First-principles data

NaAg2InCl6 (R3) (-4.5% isotropic strain within the (0001) plane) was studied in r2SCAN+D3(BJ), where its ΔE vs. the undeformed cell equals 14.14 meV/atom and its mean in-plane normal stress in the tension-positive convention equals -2.039 GPa. MnFe2Co3 (P4/mmm) (-1.2% isotropic strain within the (110) plane) was studied in MEAM (force field), where its ΔE vs. the undeformed cell equals 4.127 meV/atom and its mean in-plane normal stress in the tension-positive convention equals -4.895 GPa. Within TPSS, B2Al4AsSb5 (P3m1) (shear strain of +2.25% between the [0001] and [1-100] directions) is found to have a ΔE vs. the undeformed cell of 1.237 meV/atom and a shear stress σ_s of 0.696 GPa. Within PET-OMat-S+D3(BJ) (machine-learned potential), wurtzite AlN (P63mc) (-2.4% biaxial strain in the (10-10) plane) is found to have a ΔE vs. the undeformed cell of 15.37 meV/atom and a mean in-plane normal stress in the tension-positive convention of -9.953 GPa.